Within HSE03, a (100)-oriented Cl5 Cs2 F1 Ir1 surface (I4mm) (10.7-Å-thick slab) (remark: doubtful: this k-mesh is coarse for a metal) is found to have an ionization potential of 6.8 eV.
Within BEEF-vdW, a (10-10)-oriented Ga1 Pd2 Sc1 surface (P63/mmc) (11.1-Å-thick slab) is found to have an average DOS within approximately ±0.2 eV of the Fermi level of 0.682 states/eV per atom.
Within DFT (r2SCAN), a Ga-on-Sn substitution in chalcopyrite CdSnAs2 (I-42d) (on 1 of 8 sublattice sites) is found to have a unit cell dimension a of 6.093 angstrom, a length of lattice vector c of 12.04 angstrom, a ⟨d⟩ from the doped site to its 4 NNs of 2.472 angstrom and a relative change in mean atomic volume of -1.684 %.
Within HISS, the (100) surface of EuAgSeF (P4/nmm) (10.2 Å film) is found to have a magnetization M of 1.8 μB/atom.